Q: What does r2SCAN+rVV10 give for In3Y2CeTe6 (space group C2/m, no. 12)?
A: The average QTAIM charge of Ce is 1.66 e, the average QTAIM charge of Y is 1.83 e, the average QTAIM charge of In is 0.56 e and the average QTAIM charge of Te is -1.17 e.

Task: estimate the r2SCAN+U result for V2P3O12 (space group P21/c, no. 14).
Answer: average QTAIM charge of V 2.44 e, average QTAIM charge of P 3.91 e and average QTAIM charge of O -1.38 e